{"compound": "amorphous InGaZnO₄ (a-InGaZnO₄)", "system": "O atom (bonded to 1 In, 1 Ga and 1 Zn at 1.84 to 2.14 Å), defect-free quenched configuration #5", "method": "HSE06 on r2SCAN geometries", "remark": "such values missed their lab check; a learned potential made the glass", "¹⁷O NMR quadrupolar coupling parameter C_Q [MHz]": 3.93}